Q: What does DD-PBE0 on HSE06 geometries give for the (S_N–V_Al) defect complex in AlN (aluminium nitride) (charge 0, spin 1, about Cs symmetry, nucleus: Al with 4 N at 1.87 to 1.89 Å, 1.88 Å from the atom with the most spin, mean of 2 alike)?
A: The quadrupole coupling constant C_Q(²⁷Al) is 3.28 MHz and the local spin population from Voronoi analysis is 0.002 electrons.

Q: What does DD-PBE0 on HSE06 geometries give for the (Zn_Al–V_Al) defect complex in corundum (aluminum(III) oxide) (charge -1, spin 3/2, about C1 symmetry, nucleus: Al with 6 O at 1.82 to 2.00 Å, 3.71 Å from the atom with the most spin, mean of 2 alike) (remark: the ground state is unsure)?
A: The quadrupole coupling constant C_Q(²⁷Al) is 3.38 MHz and the local spin population from Voronoi analysis is -0.007 electrons.